Relaxed structures from a DFT study of atomic H adsorbed on Si-terminated C54-TiSi2(111) precovered with 13.2 H per nm²

They can include metastable forms and reference structures, such as a clean host or a free molecule. Learned potentials proposed many of the starting structures, and made any amorphous part.

A slab (H25Si64Ti32), relaxed in rev-vdW-DF2 with the first 40 atoms held:
121
Lattice="13.9682 0 0 -5.9337 13.0041 0 0 0 22.5" pbc="T T F"
Si 10.981 0.555 6
Si 1.509 2.181 6
Si 6.006 3.806 6
Si 10.502 5.432 6
Si 1.03 7.057 6
Si 5.526 8.683 6
Si -3.946 10.308 6
Si 0.551 11.934 6
Si 8.08 1.548 6.934
Si -1.392 3.174 6.934
Si 3.104 4.799 6.934
Si 7.601 6.425 6.934
Si -1.871 8.05 6.934
Si 2.625 9.676 6.934
Si 7.122 11.301 6.934
Si -2.35 12.927 6.934
Ti 13.449 0.798 7.256
Ti 3.977 2.423 7.256
Ti 8.473 4.049 7.256
Ti -0.999 5.674 7.256
Ti 3.498 7.3 7.256
Ti 7.994 8.925 7.256
Ti -1.478 10.551 7.256
Ti 3.019 12.176 7.256
Ti 6.051 0.165 8.19
Ti 10.548 1.791 8.19
Ti 1.076 3.416 8.19
Ti 5.572 5.042 8.19
Ti 10.068 6.667 8.19
Ti 0.597 8.293 8.19
Ti 5.093 9.918 8.19
Ti -4.379 11.544 8.19
Si 1.948 1.04 8.512
Si 6.445 2.666 8.512
Si 10.941 4.291 8.512
Si 1.469 5.917 8.512
Si 5.965 7.542 8.512
Si -3.506 9.168 8.512
Si 0.99 10.793 8.512
Si 5.486 12.419 8.512
Si 8.49 0.469 9.437
Si 13.027 2.054 9.421
Si 3.481 3.7 9.428
Si 8.03 5.311 9.417
Si -1.461 6.97 9.406
Si 3.059 8.563 9.383
Si 7.54 10.2 9.435
Si -1.898 11.803 9.434
Si 4.294 1.309 9.694
Si -0.667 4.542 9.705
Si 3.83 6.18 9.736
Si 8.333 7.8 9.702
Si 3.355 11.078 9.683
Si 7.84 12.671 9.701
Si 8.841 2.937 9.764
Si -1.129 9.431 9.76
Si 10.908 0.616 10.509
Si 5.909 3.892 10.467
Si -4.038 10.357 10.496
Si 10.464 5.492 10.649
Si 0.977 7.16 10.583
Si 1.426 2.296 10.733
Si 5.52 8.777 10.655
Si 0.54 12.061 10.735
Ti 1.341 9.641 10.912
Ti 6.781 1.555 11.042
Ti 1.776 4.798 11.018
Ti 6.277 6.351 11.013
Ti -3.115 8.003 11.018
Ti 5.833 11.265 11.003
Ti -3.689 12.844 10.961
Ti 11.334 3.077 11.063
Ti -1.155 5.828 11.839
Ti 7.895 8.96 11.948
Si 3.677 9.851 11.928
Ti 2.963 12.236 11.927
Ti 13.452 0.829 11.974
Ti 3.865 2.439 11.967
Si 8.666 6.64 12.028
Ti 3.406 7.331 12.014
Si 4.621 0.109 12.057
Ti 8.493 4.141 12.053
Ti -1.393 10.607 12.063
Si 9.133 1.762 12.222
Si 4.154 4.996 12.214
Si 8.229 11.486 12.196
Si -0.267 3.421 12.289
Si -0.495 8.246 12.267
H -2.112 7.274 12.468
Si 6.082 3.64 12.776
Si -3.802 10.179 12.843
Si 11.1 0.594 12.874
H 3.909 10.956 13.103
Si 1.963 0.938 13.218
Si 1.099 6.294 13.167
Si 5.93 7.551 13.204
Si 1.2 10.628 13.224
H -1.681 12.035 13.235
H 4.545 1.216 13.261
Si 11.059 4.227 13.27
H 8.615 7.719 13.258
H 7.633 12.509 13.329
H 2.556 2.407 13.424
H 8.783 2.828 13.397
H 9.583 4.941 13.438
H 3.786 6.065 13.397
H 2.061 7.55 13.381
H 4.429 8.205 13.401
H 6.574 9.003 13.394
H -1.24 9.183 13.371
H 0.472 1.376 13.527
H -2.144 5.594 13.523
H 1.775 12.104 13.462
H 7.304 4.361 13.574
H -0.255 11.042 13.61
H -0.026 3.473 13.787
H 2.275 0.279 14.53
H 1.567 9.936 14.504
H 11.211 3.632 14.638
H 1.237 5.728 14.563
H 6.118 6.956 14.57

A slab (H24Si64Ti32), relaxed in rev-vdW-DF2 with the first 40 atoms held:
120
Lattice="13.9682 0 0 -5.9337 13.0041 0 0 0 22.5" pbc="T T F"
Si 10.981 0.555 6
Si 1.509 2.181 6
Si 6.006 3.806 6
Si 10.502 5.432 6
Si 1.03 7.057 6
Si 5.526 8.683 6
Si -3.946 10.308 6
Si 0.551 11.934 6
Si 8.08 1.548 6.934
Si -1.392 3.174 6.934
Si 3.104 4.799 6.934
Si 7.601 6.425 6.934
Si -1.871 8.05 6.934
Si 2.625 9.676 6.934
Si 7.122 11.301 6.934
Si -2.35 12.927 6.934
Ti 13.449 0.798 7.256
Ti 3.977 2.423 7.256
Ti 8.473 4.049 7.256
Ti -0.999 5.674 7.256
Ti 3.498 7.3 7.256
Ti 7.994 8.925 7.256
Ti -1.478 10.551 7.256
Ti 3.019 12.176 7.256
Ti 6.051 0.165 8.19
Ti 10.548 1.791 8.19
Ti 1.076 3.416 8.19
Ti 5.572 5.042 8.19
Ti 10.068 6.667 8.19
Ti 0.597 8.293 8.19
Ti 5.093 9.918 8.19
Ti -4.379 11.544 8.19
Si 1.948 1.04 8.512
Si 6.445 2.666 8.512
Si 10.941 4.291 8.512
Si 1.469 5.917 8.512
Si 5.965 7.542 8.512
Si -3.506 9.168 8.512
Si 0.99 10.793 8.512
Si 5.486 12.419 8.512
Si 8.486 0.475 9.429
Si 13.023 2.055 9.421
Si 3.483 3.721 9.429
Si 8.042 5.317 9.409
Si -1.465 6.959 9.409
Si 3.071 8.583 9.401
Si 7.538 10.201 9.426
Si -1.911 11.814 9.41
Si 4.299 1.326 9.726
Si -0.665 4.551 9.721
Si 3.84 6.203 9.723
Si 8.335 7.806 9.7
Si -1.141 9.435 9.694
Si 3.357 11.085 9.695
Si 7.848 12.669 9.709
Si 8.836 2.941 9.757
Si 10.899 0.609 10.51
Si 5.943 3.912 10.464
Si 1.017 7.178 10.526
Si -4.009 10.342 10.517
Si 10.462 5.485 10.649
Si 1.416 2.271 10.729
Si 5.508 8.785 10.666
Si 0.543 12.068 10.675
Ti 6.771 1.565 11.034
Ti 6.314 6.379 10.995
Ti -3.118 7.983 11.015
Ti 1.332 9.663 10.963
Ti 5.833 11.268 10.995
Ti -3.677 12.82 11.001
Ti 11.319 3.069 11.059
Ti 1.791 4.789 11.061
Ti -1.181 5.817 11.893
Ti 7.902 8.957 11.946
Ti 2.927 12.246 11.938
Si 4.618 0.11 11.991
Ti 13.443 0.814 11.979
Ti 3.845 2.492 12
Si 8.683 6.64 12.039
Ti 3.455 7.373 12.018
Si 3.679 9.891 11.995
Ti -1.459 10.596 11.966
Ti 8.492 4.144 12.053
Si 4.296 5.071 12.145
Si 9.131 1.764 12.215
Si -0.607 8.303 12.16
Si 8.2 11.47 12.186
Si -0.298 3.389 12.274
H 2.793 3.984 12.516
H -2.21 7.227 12.518
Si 6.093 3.617 12.789
Si 11.086 0.573 12.873
Si 1.073 6.624 12.852
Si -3.818 10.219 12.874
H 4.658 1.152 13.224
Si 5.977 7.537 13.204
Si 1.023 10.779 13.2
H 3.768 10.986 13.198
Si 1.958 0.832 13.264
Si 11.028 4.174 13.281
H 3.765 6.019 13.34
H 8.632 7.725 13.262
H -1.299 9.247 13.303
H 7.616 12.487 13.326
H 8.763 2.825 13.391
H 9.569 4.917 13.447
H 4.48 8.177 13.42
H 6.603 8.998 13.405
H -0.481 11.37 13.441
H 1.653 12.234 13.42
H 0.487 1.351 13.543
H 2.656 2.235 13.534
H -2.194 5.548 13.543
H 2.217 7.533 13.535
H 7.308 4.372 13.574
H -0.044 3.479 13.767
H 1.251 10.152 14.544
H 2.235 0.178 14.585
H 6.168 6.934 14.567
H 11.174 3.585 14.652
